formula	symmetry	theory	density of states within about 0.4 eV of the Fermi level [states/eV per atom]
hexagonal YNi4B	P6/mmm	vdW-DF2	0.564